DFT-PBEsol run on ScInGa2O6 in R3, #146, under biaxial strain of +1.5% in the (0001) plane finished: strain normal to the (0001) plane = -1.293 %
DFT-PBEsol run on TiMoN2 in P63/mmc, -1% biaxial strain in the (0001) plane finished: strain normal to the (0001) plane = 0.429 %
rev-vdW-DF2 run on ordered MoS0.5Te1.5 in P3m1, #156, under biaxial strain of +2% in the (0001) plane finished: strain normal to the (0001) plane = -1.191 %
DFT-r2SCAN run on Ge7C in P3m1, -1.6% biaxial strain in the (0001) plane finished: strain normal to the (0001) plane = 0.446 %
DFT-PBEsol run on InFe3O6 in R3, #146, under biaxial strain of +2% in the (0001) plane finished: strain normal to the (0001) plane = -2.046 %
DFT-PBE run on Sn2Si6C7Ge in P3m1, +1.6% biaxial strain in the (0001) plane finished: strain normal to the (0001) plane = -0.695 %
DFT-PBEsol run on Nd2AlGaO6 in R-3, #148, under biaxial strain of +3% in the (0001) plane finished: strain normal to the (0001) plane = -1.904 %
DFT-PBEsol run on Mo2Si5C7 in R3m, #160, under biaxial strain of +3% in the (0001) plane finished: strain normal to the (0001) plane = -1.518 %
DFT-PBE run on Ti3C2 in R3m, #160, under biaxial strain of +2% in the (0001) plane finished: strain normal to the (0001) plane = -1.016 %
PBE+D3(BJ) run on Mo2Se3Te in P3m1, -0.5% biaxial strain in the (0001) plane finished: strain normal to the (0001) plane = 0.208 %
DFT-PBEsol run on Ag3AsO3 in R3c, -2% biaxial strain in the (0001) plane finished: strain normal to the (0001) plane = 2.287 %
rev-vdW-DF2 run on Hf2Zr3S7Se3 in P3m1, #156, under biaxial strain of +1.5% in the (0001) plane finished: strain normal to the (0001) plane = -0.694 %
DFT-PBEsol run on ordered Mg0.5Zn0.5O in P3m1, #156, under biaxial strain of +2% in the (0001) plane finished: strain normal to the (0001) plane = -2.654 %
DFT-PBEsol run on InGa2As2Sb in P3m1, +1.5% biaxial strain in the (0001) plane finished: strain normal to the (0001) plane = -0.814 %
DFT-PBE run on TaNb3C2N2 in R-3m, #166, under biaxial strain of -0.8% in the (0001) plane finished: strain normal to the (0001) plane = 0.722 %
DFT-PBE run on Cr4GaAlC2 in P-6m2, #187, under biaxial strain of +0.5% in the (0001) plane finished: strain normal to the (0001) plane = -0.334 %